Calculated properties

Formula & Symmetry & System & observed & Theory & Remark & Result \\
\hline
TiV$_{2}$NbSi$_{8}$ & Pmm2 & -2% biaxial strain in the (001) plane & - & DFT (r2SCAN) & doubtful & energy difference ΔE with respect to the unstrained lattice 13.04 meV atom⁻¹ \\
wurtzite CdS & P63mc & - & band gap = 2.4 eV (greenockite) & GW (G0W0@PBE) & - & calculated energy gap 2.2 eV \\